First-principles data

At the r2SCAN meta-GGA level, Hf4Ni3Ir in Pmm2 shows a DOS at E_F of 0.62 per eV per atom.
At the r2SCAN meta-GGA level, Ti5Sn2N3 in R-3m, #166 shows a calculated band-gap energy of 0.00 eV.